First-principles data

Compound	Functional	Remark	Result
MgGeAs₂(100) on MgSiAs₂(100), fit 3	HSE	not checked against measurements	valence-band edge of MgGeAs₂ above that of MgSiAs₂ 0.20 eV; conduction-band edge of MgGeAs₂ above that of MgSiAs₂ -0.03 eV
Al₂O₃(011̄2) (corundum structure) with a CuZn(110) overlayer	r²SCAN+rVV10	this method failed a lab check: a work of adhesion's change between two substrates	work of separation 0.99 J/m^2; work of adhesion Wad (at most 2γ_metal) 0.99 J/m^2; θc 113 °
crystalline IrNb gate electrode on a-Al₂O₃	r²SCAN	a learned potential made the glass; this method failed its lab check	effective work function of the metal on the dielectric 4.558 eV
crystalline W₃HfC₄ gate electrode on a-Al₂O₃, interfacial oxygen 2 nm⁻²	r²SCAN	a learned potential made the glass; this method failed its lab check	effective work function of the metal on the dielectric 5.304 eV
crystalline TiVC₂ gate electrode on a-Al₂O₃, interfacial oxygen 4.5 nm⁻²	r²SCAN with HSE06 band edges	a learned potential made the glass; doubtful	hole Schottky barrier 4.285 eV
amorphous Zr0.8Ge0.2O2 on 4H-SiC	dielectric-dependent PBE0	a learned potential made the glass	calculated insulator bandgap Eg 5.845 eV
I4/mmm Rb2HgO2(001) on P63mc CdS(10-10)	r²SCAN+rVV10	-	work of separation 0.46 J/m^2; shortest film–substrate distance 2.21 Å; interface dipole -2.96 eV
Si-terminated Ti₃SiC₂(0001) (312 MAX structure) with a Cd(0001) overlayer	r²SCAN+rVV10	-	work of separation 1.56 J/m^2; work of adhesion Wad (at most 2γ_metal) 0.92 J/m^2; θc 0 °; interfacial distance 2.41 Å